Computed values

HSEsol gives the (001) surface of W2MoSi4Ge2 (space group C2) (20.1 Å film) a calculated band gap of 0.00 eV. PBE+D3(BJ) predicts that a 2D sheet of SnZrSe4 (space group C2/m) (2-layer slab) has a mean distance to the nearest neighbour of 2.696 Å, a height between the outermost atoms of 9.355 Å and a mean spacing of the layers of 6.134 Å. rSCAN predicts that fluorite-type CoSi2 (space group Fm-3m) (remark: doubtful: it includes the strain energy of another functional's geometry) has a formation energy of -0.39 eV/atom. When it is measured, the formation enthalpy is -99 kJ/mol (298 K). DFT (LDA) predicts that a 2D sheet of InBi2SbTe6 (space group Cm) (2-layer slab) has a hole mass (harmonic mean over directions) of 0.282 m_e. DFT-PBEsol gives the Sn2CuZr(100) surface (space group P4/nmm) (4.1 Å thick film) a work function of 4.28 eV. rev-vdW-DF2 predicts that the SnGe4Si(11-20) surface (space group P3m1) (film thickness: 6.2 Å, termination: H) has a calculated band gap of 1.07 eV. PET-OMat-S (machine-learned potential) predicts that the VTiO4(100) surface (space group Cmmm) (9.8 Å thick film) has a surface energy of 0.71 J/m2. PBEsol+D3(BJ) predicts that a 2D sheet of SiSSe (space group P3m1) (1 layer thick) has a mean electron effective mass of 0.24 m_e. DFT-PBEsol gives a neutral C interstitial in fcc Ir (space group Fm-3m) (27-atom cell) (remark: doubtful: the average over energy may be far from the value at the Fermi level itself, and can even change the other way) a density of states within about 0.4 eV of the Fermi level of 0.902 states/eV per atom. DFT (LDA) gives the (001) surface of NiB (space group Cmcm) (8.9 Å film) a density of states within about 0.2 eV of the Fermi level of 0.272 states/eV per atom. PBE0@PBE gives a sheet of WMoTe4 (space group Pmma) (1 layer) a calculated band gap of 2.26 eV. DFT-PBEsol predicts that Al4CuIr (space group R-3m) has a density of states within about 0.4 eV of the Fermi level of 0.360 states/eV per atom.